{"formula": "Ti3MoRh2", "sg": "P4/mmm", "xc": "SevenNet-0 (machine-learned potential)", "lowest optical phonon at the zone centre (negative if imaginary) [cm⁻¹]": 39.64}
{"formula": "C40 TaSi2", "sg": "#181", "case": "substitutional rhenium on the tantalum site, substitution level 1/18", "xc": "vdW-DF-cx", "remark": "doubtful: it includes the strain energy of another functional's geometry", "substitution energy [eV]": 0.78}
{"formula": "Hf2TiNi4Si4", "sg": "#71", "case": "substitutional cobalt on the nickel site, substitution level 1/12", "xc": "TM", "density of states within about 0.4 eV of the Fermi level [states/eV per atom]": 0.433}
{"formula": "Ga4NP2Sb", "sg": "#156", "case": "(11-20) surface plane, 3.8 Å thick layer", "xc": "SOGGA", "ionization potential [eV]": 5.42}
{"formula": "CaPt3Al2", "sg": "#191", "xc": "HSEsol", "remark": "doubtful", "density of states within about 0.4 eV of the Fermi level [states/eV per atom]": 0.203}
{"formula": "AuCuIn4", "sg": "P4/mmm", "case": "neutral Au vacancy, 24-atom cell, from the pure elements", "xc": "vdW-DF2", "remark": "doubtful: it includes the strain energy of another functional's geometry", "formation energy [eV]": -0.18}
{"formula": "TaCrAlC", "sg": "P63mc", "case": "(10-10) surface, 7.7 Å film", "xc": "DFT-r2SCAN", "net magnetic moment [μB per atom]": 0.54}
{"formula": "SrPd2As4", "sg": "#139", "xc": "DFT-HSE06", "density of states within about 0.4 eV of the Fermi level [states/eV per atom]": 0.188, "shear modulus (Hill average) [GPa]": 20.11, "Young's modulus (Hill average) [GPa]": 55.53, "elastic constant C11 [GPa]": 136.9, "elastic constant C12 [GPa]": 41.50, "elastic constant C13 [GPa]": 55.81}
{"formula": "LiCrBr4", "sg": "P2/m", "case": "sheet, 3 layers", "xc": "r²SCAN+rVV10", "ionization potential [eV]": 6.72}
{"formula": "ordered ZnS0.25Te0.75", "sg": "#160", "case": "neutral sulfur vacancy, 32-atom supercell, elemental reference states", "xc": "PET-MAD-S 1.6 (machine-learned potential)", "formation energy [eV]": 3.45}
{"formula": "AgPSe", "sg": "#62", "case": "(100) surface plane, 6.1 Å thick layer", "xc": "HISS+SOC", "ionization potential [eV]": 4.91}
{"formula": "TiPt5P", "sg": "#123", "xc": "r²SCAN+SOC", "density of states within about 0.4 eV of the Fermi level [states/eV per atom]": 0.588}